First-principles data

crystal & system & method & remark & weight of the assigned motion in the band [%] \\
\hline
amorphous SiO2 with 4.1 OH per nm² & band of the bend of OH bonded to Si (mixed with the motion of the slab's own bonds; Si-O stretch of OH bonded to Si; the 2nd highest in wavenumber of 3 such; one mode per cell) at the reacting site before the step O-H* + SiMe3(NEt2) → O-SiMe2(NEt2)* + CH4, 1.5 nm² cell & r2SCAN+rVV10 & one small patch, and a learned potential made the glass; less sure, as it couples to atoms that were held & 59 \\
hydroxylated α-Al2O3(0001), with 15.3 bridging OH per nm² & band of the bend of OH bonded to two Al (mixed with the Mo-O stretch of O bonded to Al and Mo; the 2nd highest in wavenumber of 4 such; one mode per cell) at the reacting site after the step O-H* + MoCl5 → O-MoCl4* + HCl, 1.4 nm² cell & r2SCAN+rVV10 & the product may have lower forms & 61 \\